At the r²SCAN+U+rVV10 level, Ni3Ge2O5(OH)4 (P31m) (remark: the magnetic order is undecided) shows a largest atom-resolved magnetic moment of 1.71 μB, a spontaneous magnetization of 0.38 T and an energy change from FM to the most stable non-FM ordering of 0.0 meV per magnetic atom.
At the r²SCAN+rVV10 level, Cu2 Ni1 (P-3m1) (remark: the magnetic order is undecided) shows a largest atom-resolved magnetic moment of 0.40 μB, a spontaneous magnetization of 0.00 T, an absolute spin polarisation at the Fermi level of 0.00 % and an energy change from FM to the most stable non-FM ordering of -1 meV per magnetic atom.
According to DFT (r2SCAN), Ti1 W1 (Fd-3m) has a largest atom-resolved magnetic moment of 0.66 μB, a spontaneous magnetization of 0.30 T, an absolute spin polarisation at the Fermi level of 23 % and an energy change from FM to the most stable non-FM ordering of 7 meV per magnetic atom.
At the DFT (r2SCAN) level, Y5Tl2Te2 (Cmce) shows a largest atom-resolved magnetic moment of 0.32 μB, a spontaneous magnetization of 0.14 T, an absolute spin polarisation at the Fermi level of 95 % and an energy change from FM to the most stable non-FM ordering of 18 meV per magnetic atom.
According to revTPSS, Bi1 Ca1 Sc1 (I4/mmm) (remark: the magnetic order is undecided) has a largest atom-resolved magnetic moment of 0.44 μB, a spontaneous magnetization of 0.09 T, an absolute spin polarisation at the Fermi level of 49 % and an energy change from FM to the most stable non-FM ordering of 5 meV per magnetic atom.
According to r²SCAN+U, Cu2NiTeO6 (Ibca) has a largest atom-resolved magnetic moment of 1.69 μB, a spontaneous magnetization of 0.00 T and an energy change from FM to the most stable non-FM ordering of -15 meV per magnetic atom.
According to DFT (r2SCAN), Ag16 Cu1 Hg7 O32 Si8 (P2) (remark: the magnetic order is undecided) has a largest atom-resolved magnetic moment of 0.65 μB, a spontaneous magnetization of 0.01 T and an energy change from FM to the most stable non-FM ordering of 0.0 meV per magnetic atom.
At the DFT (r2SCAN) level, Au3 Pu1 (Cmcm) shows a largest atom-resolved magnetic moment of 4.96 μB, a spontaneous magnetization of 0.00 T, an absolute spin polarisation at the Fermi level of 0.00 % and an energy change from FM to the most stable non-FM ordering of -47 meV per magnetic atom.